1. V2Ru3Pt3 in Pmmm, #47: DFT (r2SCAN) average net Bader charge per V atom 1.32 e, average net Bader charge per Ru atom -0.13 e, average net Bader charge per Pt atom -0.75 e